Computed values

crystal	method	remark	energy of the segregated solute minus that at its most stable site in bulk Rh [eV]
Be migration along the Σ5 (310)[001] symmetric tilt grain boundary in fcc Rh	r2SCAN meta-GGA	this method missed its lab check	-0.90